V₂Mn₄Ga₃C₃ (space group C2/c, #15) was studied in r2SCAN, where its mean Bader charge (V) equals 1.30 e, its mean Bader charge (Mn) equals 0.80 e, its mean Bader charge (Ga) equals -0.40 e and its mean Bader charge (C) equals -1.54 e.